Computed values

reaction CH3OH* → CH3O* + H* on Ir(111) precovered with 1.9 hfac per nm², 1.61 nm² cell, hfac: hexafluoroacetylacetonate by optB88-vdW//rev-vdW-DF2 (remark: the same calculation in rev-vdW-DF2 missed its lab check on clean surfaces' barriers; the barrier may be too high, as the path starts above the reactants' lowest state; any barrier to entering the layer is left out) -> transition-state energy relative to the gas-phase reactant 0.10 eV
SiCl4* → SiCl3* + Cl* step on a NiSi(111) slab with Ni/Si termination and 1.9 acac per nm² already adsorbed, 1.54 nm² cell, acac: acetylacetonate by RPBE//rev-vdW-DF2 (remark: the barrier may be too low, as DFT didn't follow the whole path) -> transition-state energy relative to the gas-phase reactant 1.12 eV
CH3OH* dissociation to CH3O* + H* on CH2CHCHCH2/Mo(110) with 1.8 CH2CHCHCH2 species/nm², 1.12 nm² cell by rev-vdW-DF2 (remark: this method missed its lab check on clean surfaces' barriers; the layer has a lower arrangement that the search missed; any barrier to entering the layer is left out) -> transition-state energy relative to the gas-phase reactant -0.64 eV
reaction Ru(dmpd)2* → Ru(CH3C(CH)CHC(CH2)CH3)(dmpd)* + H* on Ru(10-15) precovered with 11.8 H per nm², 1.69 nm² cell, dmpd: 2,4-dimethylpentadienyl by RPBE//rev-vdW-DF2 -> transition-state energy relative to the gas-phase reactant 1.33 eV